With AM05, we obtain for Zn(Ga) in alpha-gallia (1/16 substitution) (remark: doubtful: it includes the strain energy of another functional's geometry) an energy of substitution of 2.9 eV.

Calculations on an isolated sheet of HfSnTeSSe₂ with DFT (LDA) (remark: doubtful: it includes the strain energy of another functional's geometry) yield a ΔE_mix vs. isostructural 2D HfSnS₂Se₂ and 2D HfSnTe₂Se₂ of 7.717 meV per atom.